First-principles data

According to a thermal average over PBEsol's bands (fitted to HSE06's, with spin-orbit coupling), LaHSe [P-6m2, hexagonal] (carriers: holes) has a holes' conductivity mass on HSE06's bands of 0.406 mₑ.

According to a thermal average over PBEsol's bands (fitted to HSE06's, with spin-orbit coupling), zinc blende beryllium telluride (carriers: holes) has a holes' conductivity mass on HSE06's bands of 0.398 mₑ.